Computed values

| Formula | Space group | Case | Functional | Lowest optical phonon frequency at Γ (imaginary shown as negative) [cm^-1] |
|---|---|---|---|---|
| CoNi3Cu2Sn2 | Fmmm | at 6 GPa | HSE06 hybrid DFT | 72.19 |